According to r2SCAN+rVV10, the etch step SF6(g) → 2 F (each on 1 Si) + SF4 (on 1 Ni), where the SF4 is held only through its F, with no bond from its S to the surface (SF6 breaking its S-F bond) on NiSi(010) surface without adsorbates (Pnma indexing, shortest axis b) (1.13 nm² cell) (remark: not checked against measurements; a structure isn't fully relaxed; the surface is metastable, as it has a lower form) has an activation barrier (from the adsorbed state) of 0.39 eV, a transition-state energy (relative to the separated reactants) of 0.13 eV, a reverse barrier of 5.24 eV and an overall barrier (largest rise from any state to a later one) of 0.39 eV.

According to rev-vdW-DF2, the band of the bend of CH bonded to three C (mixed with the motion of the slab's own bonds; 10 modes per cell) at the reacting site before the step C-H* + MoO2Cl2 → C-MoO2Cl* + HCl on diamond(111) with 1 ML of H (one on each surface C atom) (0.9 nm² cell) (remark: not checked against measurements) has an infrared intensity (per cell, field normal to the surface) of 0.0 km/mol.

At the r2SCAN+rVV10 level, polar orthorhombic (Pca21) Hf0.5Zr0.5O2 with Ge on 6.25% of the cation sites ((111) film at -1% biaxial strain, one quasi-random Hf15Zr15Ge2O64 cell, uniform polarization reversal through the tetragonal structure) (remark: the tetragonal structure is distorted) shows a mean travel of the anions relative to the cations of 0.499 Å and an effective charge of an anion over its travel of -1.94 e.

At the DD-r2SCAN level, Al on Si's site next to Au on Si's site in diamond cubic Si (Fd-3m) (net spin 1 μB at charge -1 and 0 μB at charge -2) shows a transition level above valence band (-1/-2) of 1.01 eV and a transition level below conduction band (-1/-2) of 0.14 eV.

According to hybrid DFT (HSE06), O atom occupying the N lattice site of a freestanding h-BN single layer (remark: the electrons may not be bound; the conduction band edge is a weakly bound state; such values missed their lab check) has a transition level below conduction band (0/-1) of -0.94 eV.

According to PBE0-D3(BJ)//ωB97X-D3(BJ), the gas-phase dissociative electron attachment e⁻ + ZnHMe → ZnMe + H⁻ (remark: not checked against measurements) has a thermochemical threshold energy at 0 K of 2.64 eV.

At the DFT (r2SCAN) level, ruthenium aluminide (Pm-3m, no. 221) (in hydrostatic tension) (remark: run without spin, though a magnetic state lies lower at the highest stress) shows a lowest phonon frequency (over a small supercell's wavevectors without the translations, negative if imaginary, at 8% mean linear strain) of 1.95 THz and a lowest phonon frequency (over a small supercell's wavevectors without the translations, negative if imaginary, at 10% mean linear strain) of 1.75 THz.

According to PBE0-D3(BJ)//ωB97X-D3(BJ), the gas-phase dissociative ionization e⁻ + GeMe(NMe2) → GeMe + NMe2⁺ + 2 e⁻ (remark: not checked against measurements; a ground state's spin is unsure; the ion is taken intact, though it has a lower isomer) has a thermochemical threshold energy at 0 K of 11.86 eV.

According to LAK with a full core hole on r2SCAN geometries, an O atom (neighbours Zn at 2.04 Å (which has 4 O), In at 2.07 Å (5 O), In at 2.14 Å (5 O), In at 2.28 Å (6 O)) in amorphous In-Zn oxide (In:Zn = 1:1) (defect-free, quenched sample 3, 1 eV broadening, energy scale calibrated to ZnO's measured peak) (remark: such values missed their lab check; a learned potential made the glass) has an onset of the O K-edge absorption (where the cross-section reaches 0.25 Mb) of 531.72 eV, a centroid of the O K-edge absorption (over 528 to 548 eV) of 538.22 eV, a peak energy of the O K-edge absorption (1st of 2 peaks) of 534.2 eV and a peak energy of the O K-edge absorption (2nd of 2 peaks) of 538.2 eV.

According to B3LYP-D4/C-PCM, the scission by aqueous HF₂⁻ of the Hf–N bond in a Hf(OH)₃-NH₂ cluster modeling the oxidized surface of hafnium nitride (3 further explicit waters, etchant at 1 mol/L, a path on which the metal first binds the new group) (remark: this method missed its lab check; the metal has fewer neighbors than in many solids, so may react far more easily than its film; the metal may hold too few waters; ωB97M-V's barriers on metals are below measured ones) has a Gibbs energy rise at 25 °C (between the two points that set ωB97M-V's barrier) of 50.8 kJ/mol.

According to r2SCAN+rVV10, SiH2I2 adsorbed on OH-terminated amorphous SiO₂ (4.1 OH nm⁻²) (1.45 nm² cell) (remark: one patch of a glass that a learned potential made; the slab has a lower form) has a change in the cell's dipole moment on adsorption (positive if its positive end points outward) of -0.06 e Å, a zero-point correction to the adsorption energy of 0.01 eV and a harmonic entropy of adsorption (250 °C, 1 bar) of -168 J/(mol K).

At the BEEF-vdW on rev-vdW-DF2 geometries level, an ordered monolayer of the thiol C8H18S (R-SH → RS* + ½ H2, R = octyl) on bare Ta(110) (3.72 molecules per nm², 2 per cell) (remark: this kind of calculation missed its lab check; such changes were mostly too negative) shows a change in work function on coating of -2.05 eV.

According to PW6B95-D3(BJ)//ωB97X-D3(BJ), the bimolecular gas-phase abstraction step SiCl₃ + HfCl₄ → SiCl₄ + HfCl₃ (remark: the same calculation in ωB97M-V missed its lab check on activation energies; the saddle lies below the separated products; strong spin-orbit coupling is left out) has an activation enthalpy at 298 K (from separated reactants, doublet path) of 20.9 kJ/mol.

At the ωB97X-D3(BJ) level, gaseous NiCl2(py)⁺ (doublet, cation of: dichloro(pyridine)nickel) (remark: a ground state's spin is unsure) shows a zero-point energy of 2.572 eV.

According to HSE06-D3//r2SCAN+rVV10, EtSH adsorbed on fluorinated bixbyite Y2O3(111), with 3.1 bridging F per nm² (coverage 0.52 per nm², reacted: split into C2H5S (on Y) and H (on O), 1 S-H bond opened) (remark: not checked against measurements; other products may be lower) has a reactive adsorption energy from the gas (negative if exothermic) of -2.13 eV.

At the a collision-limit estimate on ωB97M(2)//PBE0-D3(BJ) level, the gas-phase reaction Sc(iPrCp)3 → Sc(iPrCp)2 + iPrCp (remark: not checked against measurements) shows a log10 of an upper bound on the high-pressure rate constant in s⁻¹ (200 °C) of -13.2, a log10 of an upper bound on the high-pressure rate constant in s⁻¹ (300 °C) of -7.0 and a log10 of an upper bound on the high-pressure rate constant in s⁻¹ (400 °C) of -2.6.